According to r2SCAN, cubic PdPtHfMg (110) in F-43m (9.1 Å thick layer) (remark: doubtful) has an average DOS within approximately ±0.2 eV of the Fermi level of 0.601 states/eV per atom.

At the MS-PBEl level, hexagonal Sc2GeTe in P6_3/mmc shows an average DOS within approximately ±0.2 eV of the Fermi level of 0.184 states/eV per atom.

According to PBEsol+U, DyAl in Pm-3m has an average DOS within approximately ±0.2 eV of the Fermi level of 4.343 states/eV per atom, an average Fermi velocity of 0.759 10⁵ m/s, a near-EF spin polarization of -91.82 % and a largest on-site spin moment of 4.836 μ_B.

According to PBEsol, orthorhombic In5Hf6Sb (010) in Cmmm (13.2 Å thick layer) has an average DOS within approximately ±0.2 eV of the Fermi level of 0.697 states/eV per atom.

According to r2SCAN, the (010) surface of Ca3Zn4 in Immm (8.8 Å film) has an average DOS within approximately ±0.2 eV of the Fermi level of 0.785 states/eV per atom.

According to PBEsol, tetragonal InAu5Y4 (110) in P4/mmm (7.5 Å thick layer) (remark: doubtful) has an average DOS within approximately ±0.2 eV of the Fermi level of 0.675 states/eV per atom.

At the HSE06 level, tetragonal Ir8W in I4/mmm shows an average DOS within approximately ±0.2 eV of the Fermi level of 0.542 states/eV per atom.

At the EV93 level, trigonal Al2NbZr3C2 in P3m1 shows an average DOS within approximately ±0.2 eV of the Fermi level of 0.382 states/eV per atom.

According to r2SCAN, tetragonal RhCr (110) in P4/mmm (11.1 Å thick layer) has an average DOS within approximately ±0.2 eV of the Fermi level of 1.031 states/eV per atom, a near-EF spin polarization of 61.27 % and a largest on-site spin moment of 3.645 μ_B.

At the PBEsol level, cubic AlAgYLa (110) in F-43m (7.8 Å thick layer) (remark: doubtful) shows an average DOS within approximately ±0.2 eV of the Fermi level of 0.928 states/eV per atom.

At the PBEsol level, tetragonal CoCrV2 (110) in P4/mmm (6.1 Å thick layer) shows an average DOS within approximately ±0.2 eV of the Fermi level of 1.272 states/eV per atom, a near-EF spin polarization of -16.73 % and a largest on-site spin moment of 0.615 μ_B.

According to HISS, the (10-10) surface of Fe2Co3Ge in P-3m1 (3.4 Å film) has an average DOS within approximately ±0.2 eV of the Fermi level of 0.206 states/eV per atom and a near-EF spin polarization of 37.57 %.

According to WC, tetragonal AlCuLaSi2 (100) in I-4m2 (4.1 Å thick layer) (remark: doubtful) has an average DOS within approximately ±0.2 eV of the Fermi level of 0.750 states/eV per atom.

At the optB88-vdW level, orthorhombic Sc5PS4 (010) in Immm (10.3 Å thick layer) shows an average DOS within approximately ±0.2 eV of the Fermi level of 0.631 states/eV per atom.

According to LDA, a sheet of NbWSSe3 in Pmn21 (4 layers) has an average DOS within approximately ±0.2 eV of the Fermi level of 0.459 states/eV per atom.

At the PBEsol level, orthorhombic InAu2Mg3 (110) in Pmc2_1 (11.9 Å thick layer) (remark: doubtful) shows an average DOS within approximately ±0.2 eV of the Fermi level of 0.356 states/eV per atom.

According to r2SCAN+rVV10, the (100) surface of Ti6CN3 in P21/m (8.0 Å film) has an average DOS within approximately ±0.2 eV of the Fermi level of 0.495 states/eV per atom.

According to r2SCAN, a (100) film of LaZnGa3 (about 9 Å thick) (remark: doubtful) has an average DOS within approximately ±0.2 eV of the Fermi level of 0.394 states/eV per atom.

According to r2SCAN, tetragonal Mo5V4 (100) in I4/mmm (9.1 Å thick layer) has an average DOS within approximately ±0.2 eV of the Fermi level of 1.287 states/eV per atom.

At the HISS level, hexagonal FeZrSb in P6_3mc shows an average DOS within approximately ±0.2 eV of the Fermi level of 0.266 states/eV per atom, a near-EF spin polarization of -31.76 % and a largest on-site spin moment of 2.710 μ_B.

According to r2SCAN, the (001) surface of ZrRh8Sb2 in Immm (18.2 Å film) has an average DOS within approximately ±0.2 eV of the Fermi level of 0.909 states/eV per atom.

According to HSE06, C14 V2Zr (10-10) (4.5 Å thick layer) has an average DOS within approximately ±0.2 eV of the Fermi level of 0.835 states/eV per atom.

At the PBEsol level, hexagonal SnTaSe2 in P-6m2 shows an average DOS within approximately ±0.2 eV of the Fermi level of 0.394 states/eV per atom, an average Fermi velocity of 4.603 10⁵ m/s, an arithmetic mean of the Voigt and Reuss shear moduli of 24.12 GPa, an E_VRH of 64.87 GPa, a C11 of 138.5 GPa and a C12 of 35.04 GPa.

At the HSE06 level, tetragonal Pd2Ca2Sr (100) in P4/mbm (11.8 Å thick layer) (remark: doubtful) shows an average DOS within approximately ±0.2 eV of the Fermi level of 0.327 states/eV per atom.